First-principles data

When hexagonal InSc₄C₂S (P6̄m2, hexagonal) is calculated with LDA, the average volume per atom is 16.1 A^3/atom.